- Mo2SSe3 (space group P-6m2), -0.75% (0001) biaxial strain: HSE06@PBE computed minimum direct energy gap 1.604 eV